DFT results

the reaction CH2CHCH2* → CH2CCH2* + H* on Mo(111) by harmonic transition-state theory on r2SCAN+rVV10//rev-vdW-DF2 (remark: the same calculation in rev-vdW-DF2 missed its lab check on barriers) -> log10 of the forward rate constant in s⁻¹ at 200 °C 5.6, log10 of the forward rate constant in s⁻¹ at 300 °C 6.9, log10 of the forward rate constant in s⁻¹ at 400 °C 7.8, log10 of the reverse rate constant in s⁻¹ at 300 °C, per site at unit coverages 4.6
the reaction Ru(C2H5)Cp(CO)2* → Ru(CH3CH)Cp(CO)2* + H* on Ru(0001) precovered with 10.1 H per nm², 1.59 nm² cell by harmonic transition-state theory on rev-vdW-DF2 (remark: this method missed its lab check on clean surfaces' barriers; the search may have missed a lower arrangement of the layer; may be too fast, as any rise to the separated fragments isn't counted; further bonds break past the saddle) -> log10 of the forward rate constant in s⁻¹ at 200 °C 9.8, log10 of the forward rate constant in s⁻¹ at 300 °C 10.2, log10 of the forward rate constant in s⁻¹ at 400 °C 10.6, log10 of the reactive sticking coefficient at 300 °C, neglecting site blocking by the layer 0.0
AlH(CH3)* dissociation to AlH* + CH3* on Al3Ti(110)-Al by harmonic transition-state theory on r2SCAN+rVV10//rev-vdW-DF2 (remark: the same calculation in rev-vdW-DF2 missed its lab check on barriers; the saddle is mainly another motion than the bond's breaking) -> log10 of the forward rate constant in s⁻¹ at 200 °C 6.6, log10 of the forward rate constant in s⁻¹ at 300 °C 7.6, log10 of the forward rate constant in s⁻¹ at 400 °C 8.4, log10 of the reverse rate constant in s⁻¹ at 300 °C, per site at unit coverages 12.2
the reaction Rh(cyclo[CH2CHCHCHCHCH])(MeCp)* → Rh(MeCp)* + cyclo[CH2CHCHCHCHCH]* on Rh(111) by harmonic transition-state theory on optB88-vdW//rev-vdW-DF2 (remark: the same calculation in rev-vdW-DF2 missed its lab check on barriers; the barrier may be too low, as DFT didn't follow the whole path; the barrier may be far too high, as the path may not begin at the reactant's lowest pose) -> log10 of the forward rate constant in s⁻¹ at 200 °C 5.9, log10 of the forward rate constant in s⁻¹ at 300 °C 7.1, log10 of the forward rate constant in s⁻¹ at 400 °C 8.0, log10 of the reverse rate constant in s⁻¹ at 300 °C, per site at unit coverages 2.4